Computed values

Formula; Symmetry; Theory; Remark; Result
Co24Pt5; I-43m; DFT-r2SCAN; -; formation energy from the elements 0.0 eV atom⁻¹
δ-tantalum nitride; -; G0W0@HSE06 with spin-orbit coupling; -; class margin from G₀W₀ quasiparticle energies 0.54 eV
K3SrNb4O12; Im-3m; DFT-r2SCAN; -; "elastic shear modulus 119 GPa; Young's modulus E 296 GPa"
Zn4SeS3; P-43m; Boltzmann equation in r2SCAN; -; "off-diagonal share of the lattice thermal conductivity at 300 K from r2SCAN Boltzmann transport 1.05 %; κL,max/κL,min at 300 K (r2SCAN, BTE) 1.00; κ_lat along the lowest-conductivity axis (T = 300 K, BTE, r²SCAN) 21.11 W/mK; mean relative phonon linewidth at 300 K (BTE, r2SCAN) 1.53 %; r2SCAN direction-averaged lattice thermal conductivity κL at 300 K 21.1 W/mK"
CdBeSe2; I-42d; DFT-r2SCAN; -; "elastic shear modulus 30 GPa; Young's modulus E 77 GPa"
Sc4HfN4; I4/m; DFT-r2SCAN; -; "elastic shear modulus 127 GPa; Young's modulus E 308 GPa"
LiAg3O4; P-43n; DFT-r2SCAN; metallic, and in good metals electrons carry most of the heat; "Debye average elastic wave velocity (vm) 1.96 km/s; fastest elastic wave speed in any crystal direction 5.30 km/s; speed of the slowest acoustic mode in its slowest direction 1.34 km/s; characteristic acoustic impedance of the polycrystalline material 32.6 MRayl; minimum lattice thermal conductivity at 300 K (Cahill model) 0.80 W/mK"
CrTiVS4; Cm; DFT-r2SCAN; -; net magnetic moment μ 0.0 μ_B/atom